Relaxed structures from a DFT study of Si on Al's site next to Zn on Al's site in AlN (P63mc)

They can include metastable forms, forms that only their symmetry keeps from distorting, and reference structures, such as a clean host or a free molecule. Many lattices were held, and may come from another functional. Learned potentials proposed many of the starting structures, and made any amorphous part.

A supercell with the defect (34 Al, 36 N, 1 Si and 1 Zn atoms, charge +1, net moment 1 μB), relaxed in r2SCAN:
72
Lattice="-7.7678 -2.6908 -4.9789 7.7678 2.6908 -4.9789 4.6607 -8.0725 4.9789" pbc="T T T"
N -1.546 -0.898 -8.058
N 1.561 -0.903 -8.057
Al 0.008 -1.793 -7.463
N -1.575 -4.478 -5.589
N 1.46 -4.528 -5.574
N 4.755 -4.539 -5.583
N -3.103 -1.798 -5.588
N 0.021 -1.792 -5.564
N 3.202 -1.63 -5.558
N 4.678 0.811 -5.536
Zn 3.113 -3.594 -5.065
Al 1.55 -6.291 -4.972
Al 4.667 -6.296 -4.977
Al -3.108 -3.583 -4.986
Al -0.02 -3.585 -4.974
Al -1.546 -0.896 -4.982
Al 1.557 -0.87 -4.977
Si 4.662 -0.877 -4.976
Al 6.237 1.794 -4.97
N 4.665 -0.889 -3.189
N -4.661 -6.266 -3.06
N -1.549 -6.265 -3.08
N 1.554 -6.288 -3.075
N 4.667 -6.289 -3.078
N 7.779 -6.282 -3.075
N -3.106 -3.581 -3.101
N -0.018 -3.589 -3.066
N 6.223 -3.586 -3.076
N -1.557 -0.9 -3.076
N 1.551 -0.891 -3.086
N 7.76 -0.891 -3.087
N 3.106 -3.598 -2.942
Al -3.1 -7.179 -2.488
Al -0.002 -7.176 -2.488
Al 3.111 -7.175 -2.485
Al 6.22 -7.18 -2.491
Al -4.647 -4.465 -2.494
Al -1.576 -4.478 -2.504
Al 1.51 -4.513 -2.486
Al 4.7 -4.515 -2.484
Al 7.781 -4.488 -2.487
Al -3.102 -1.803 -2.506
Al -0.001 -1.791 -2.492
Al 3.095 -1.759 -2.509
Al 6.228 -1.799 -2.498
Al 9.314 -1.794 -2.484
Al 4.666 0.921 -2.499
N -1.542 -9.879 -0.588
N 0.007 -7.158 -0.588
N 3.109 -7.177 -0.589
N 6.208 -7.164 -0.594
N 1.534 -4.48 -0.581
N 4.654 -4.482 -0.583
N 7.769 -4.509 -0.588
N 10.869 -4.499 -0.588
N -1.649 -4.426 -0.558
N 0.004 -1.791 -0.594
N 3.114 -1.795 -0.614
Al 0.002 -8.964 -0.004
Al -1.552 -6.286 0.011
Al 1.561 -6.282 0.006
Al 4.656 -6.281 0.003
Al 7.753 -6.289 0.007
Al -0.006 -3.565 0.007
Al 3.103 -3.585 0.003
Al 6.22 -3.584 -0.005
Al 1.557 -0.898 -0.002
N 1.558 -6.278 1.9
N 4.66 -6.282 1.897
N 7.768 -6.281 1.899
Al 3.108 -7.174 2.491
Al 6.209 -7.17 2.496

A supercell with the defect (34 Al, 36 N, 1 Si and 1 Zn atoms, charge +1, net moment 1 μB), relaxed in HSE06:
72
Lattice="-7.7678 -2.6908 -4.9789 7.7678 2.6908 -4.9789 4.6607 -8.0725 4.9789" pbc="T T T"
N -1.545 -0.898 -8.058
N 1.56 -0.903 -8.056
Al 0.007 -1.794 -7.463
N -1.577 -4.478 -5.589
N 1.458 -4.529 -5.575
N 4.757 -4.541 -5.585
N -3.102 -1.798 -5.589
N 0.021 -1.792 -5.563
N 3.203 -1.625 -5.555
N 4.679 0.809 -5.535
Zn 3.114 -3.59 -5.118
Al 1.549 -6.289 -4.976
Al 4.668 -6.294 -4.981
Al -3.107 -3.582 -4.985
Al -0.019 -3.587 -4.976
Al -1.546 -0.897 -4.982
Al 1.556 -0.868 -4.977
Si 4.663 -0.875 -4.976
Al 6.237 1.795 -4.97
N 4.665 -0.887 -3.191
N -4.661 -6.267 -3.055
N -1.548 -6.265 -3.081
N 1.554 -6.289 -3.076
N 4.667 -6.289 -3.08
N 7.779 -6.283 -3.075
N -3.106 -3.58 -3.1
N -0.019 -3.589 -3.066
N 6.224 -3.585 -3.076
N -1.557 -0.9 -3.075
N 1.551 -0.89 -3.085
N 7.759 -0.891 -3.088
N 3.107 -3.594 -2.899
Al -3.095 -7.183 -2.489
Al -0.003 -7.177 -2.489
Al 3.111 -7.175 -2.486
Al 6.22 -7.181 -2.493
Al -4.647 -4.463 -2.497
Al -1.577 -4.478 -2.504
Al 1.498 -4.519 -2.48
Al 4.713 -4.521 -2.479
Al 7.783 -4.488 -2.488
Al -3.102 -1.802 -2.505
Al -0.002 -1.791 -2.492
Al 6.228 -1.799 -2.498
Al 9.31 -1.798 -2.485
Al 3.096 -1.742 -2.501
Al 4.667 0.924 -2.5
N -1.541 -9.88 -0.587
N 0.007 -7.158 -0.589
N 3.109 -7.178 -0.59
N 6.208 -7.164 -0.595
N 1.533 -4.481 -0.58
N 4.654 -4.482 -0.581
N 7.768 -4.511 -0.589
N 10.869 -4.499 -0.588
N -1.652 -4.425 -0.556
N 0.005 -1.791 -0.594
N 3.114 -1.794 -0.61
Al 0.002 -8.964 -0.005
Al -1.554 -6.288 0.009
Al 1.561 -6.284 0.006
Al 4.656 -6.282 0.002
Al 7.752 -6.289 0.006
Al -0.008 -3.564 0.008
Al 3.102 -3.585 0.007
Al 6.221 -3.584 -0.005
Al 1.557 -0.898 0
N 1.559 -6.279 1.898
N 4.66 -6.283 1.895
N 7.768 -6.282 1.899
Al 3.108 -7.175 2.49
Al 6.208 -7.169 2.497

A supercell with the defect (34 Al, 36 N, 1 Si and 1 Zn atoms, charge +1, net moment 1 μB), relaxed in PBEsol:
72
Lattice="-7.7678 -2.6908 -4.9789 7.7678 2.6908 -4.9789 4.6607 -8.0725 4.9789" pbc="T T T"
N -1.548 -0.899 -8.056
N 1.561 -0.903 -8.058
Al 0.007 -1.793 -7.464
N -1.576 -4.479 -5.589
N 1.466 -4.522 -5.572
N 4.749 -4.534 -5.578
N -3.103 -1.798 -5.587
N 0.02 -1.792 -5.565
N 3.201 -1.643 -5.561
N 4.678 0.81 -5.536
Al 1.552 -6.288 -4.969
Al 4.664 -6.296 -4.972
Al -3.11 -3.583 -4.986
Al -0.022 -3.584 -4.975
Zn 3.111 -3.595 -5.034
Al -1.547 -0.897 -4.981
Al 1.56 -0.875 -4.979
Si 4.661 -0.881 -4.979
Al 6.235 1.793 -4.97
N 4.665 -0.89 -3.191
N -4.662 -6.265 -3.068
N -1.549 -6.265 -3.078
N 1.554 -6.288 -3.072
N 4.666 -6.29 -3.075
N 7.779 -6.281 -3.073
N -3.106 -3.582 -3.1
N -0.016 -3.59 -3.067
N 6.222 -3.586 -3.074
N -1.557 -0.898 -3.074
N 1.553 -0.892 -3.087
N 7.759 -0.89 -3.088
N 3.109 -3.605 -2.971
Al -3.104 -7.174 -2.491
Al -0.002 -7.175 -2.487
Al 3.11 -7.175 -2.483
Al 6.22 -7.18 -2.491
Al -4.648 -4.468 -2.493
Al -1.574 -4.477 -2.504
Al 1.523 -4.506 -2.491
Al 4.689 -4.509 -2.486
Al 7.779 -4.486 -2.486
Al -3.103 -1.803 -2.504
Al 0 -1.79 -2.494
Al 3.097 -1.775 -2.518
Al 6.226 -1.799 -2.499
Al 9.315 -1.788 -2.486
Al 4.664 0.916 -2.5
N -1.543 -9.875 -0.587
N 0.006 -7.158 -0.587
N 3.109 -7.177 -0.585
N 6.211 -7.165 -0.593
N 1.534 -4.48 -0.582
N 4.657 -4.483 -0.58
N 7.771 -4.507 -0.586
N 10.868 -4.499 -0.586
N -1.647 -4.427 -0.559
N 0.004 -1.79 -0.595
N 3.113 -1.794 -0.618
Al 0.002 -8.963 -0.003
Al -1.55 -6.282 0.012
Al 1.562 -6.28 0.006
Al 4.658 -6.28 0.003
Al 7.756 -6.29 0.006
Al -0.007 -3.565 0.005
Al 3.103 -3.585 -0.005
Al 6.221 -3.584 -0.005
Al 1.557 -0.899 -0.004
N 1.558 -6.275 1.903
N 4.661 -6.28 1.902
N 7.768 -6.281 1.9
Al 3.107 -7.173 2.492
Al 6.211 -7.172 2.495

A supercell with the defect (34 Al, 36 N, 1 Si and 1 Zn atoms, charge +1, net moment 1 μB), relaxed in RPBE:
72
Lattice="-7.7678 -2.6908 -4.9789 7.7678 2.6908 -4.9789 4.6607 -8.0725 4.9789" pbc="T T T"
N -1.547 -0.898 -8.056
N 1.56 -0.903 -8.058
Al 0.007 -1.793 -7.464
N -1.579 -4.478 -5.589
N 1.454 -4.529 -5.576
N 4.76 -4.54 -5.583
N -3.103 -1.797 -5.587
N 0.021 -1.792 -5.564
N 3.2 -1.631 -5.563
N 4.679 0.814 -5.536
Al 1.551 -6.291 -4.97
Al 4.666 -6.298 -4.974
Al -3.11 -3.582 -4.986
Al -0.025 -3.585 -4.975
Zn 3.111 -3.596 -5.042
Al -1.546 -0.897 -4.982
Al 1.558 -0.872 -4.979
Si 4.661 -0.877 -4.979
Al 6.236 1.794 -4.97
N 4.665 -0.89 -3.189
N -4.662 -6.265 -3.064
N -1.548 -6.265 -3.079
N 1.554 -6.289 -3.073
N 4.666 -6.289 -3.076
N 7.779 -6.281 -3.073
N -3.106 -3.581 -3.101
N -0.017 -3.589 -3.066
N 6.222 -3.586 -3.074
N -1.557 -0.898 -3.075
N 1.552 -0.892 -3.086
N 7.758 -0.89 -3.088
N 3.108 -3.603 -2.954
Al -3.102 -7.176 -2.492
Al -0.002 -7.175 -2.488
Al 3.111 -7.175 -2.484
Al 6.22 -7.18 -2.492
Al -4.647 -4.466 -2.494
Al -1.574 -4.477 -2.504
Al 1.519 -4.509 -2.489
Al 4.693 -4.511 -2.484
Al 7.779 -4.486 -2.487
Al -3.102 -1.802 -2.505
Al 0 -1.79 -2.494
Al 3.096 -1.77 -2.514
Al 6.226 -1.798 -2.499
Al 9.313 -1.791 -2.488
Al 4.665 0.918 -2.5
N -1.541 -9.878 -0.587
N 0.008 -7.158 -0.587
N 3.11 -7.177 -0.586
N 6.209 -7.164 -0.594
N 1.533 -4.481 -0.579
N 4.657 -4.482 -0.578
N 7.77 -4.509 -0.587
N 10.868 -4.498 -0.586
N -1.647 -4.427 -0.558
N 0.004 -1.79 -0.595
N 3.113 -1.794 -0.615
Al 0.003 -8.963 -0.003
Al -1.548 -6.282 0.012
Al 1.563 -6.281 0.006
Al 4.658 -6.281 0.003
Al 7.755 -6.29 0.006
Al -0.007 -3.565 0.005
Al 3.102 -3.585 -0.003
Al 6.221 -3.583 -0.005
Al 1.557 -0.899 -0.003
N 1.558 -6.277 1.901
N 4.661 -6.282 1.9
N 7.768 -6.281 1.9
Al 3.108 -7.174 2.492
Al 6.211 -7.172 2.495
